copper rhodium sulfide CuRhS2 in P2_1/m, #11 by r²SCAN => formation energy -0.46 eV per atom
rubidium silver tin bromide RbAgSnBr4 in P2_1/m, #11 by r2SCAN+rVV10 => formation energy -1.00 eV per atom
erbium yttrium indium telluride ErY2In3Te6 in C2/m, #12 by r2SCAN+rVV10 => formation energy -1.14 eV per atom
Rb3K2AtO6 in C2/m, #12 by r²SCAN => formation energy -1.25 eV per atom